DFT results

formula	case	theory	remark	result
cluster of 3 Au atoms on Mo(110) precovered with 0.5 ML of O at threefold sites in a (2×1) pattern	lowest-energy structure lying parallel to the surface	r2SCAN+rVV10	-	r_min(Au-Au) within the cluster 2.75 angstrom; minimum distance to surface Mo atoms 2.73 angstrom; Σq_Bader over the cluster atoms -0.90 e; sum of the Hirshfeld spin moments of the cluster atoms 0.0 μB; adhesion energy of the cluster to the support, without cluster relaxation energy (positive = attractive) 7.06 eV
w-AlN	(Be(Al)–Ge(Al)) defect complex, charge +1, C1 symmetry, local vibrational mode: the only one, in a phonon gap	HSE06 at r2SCAN's lattice	its lab check passed, but had no case like this	harmonic frequency 597 cm-1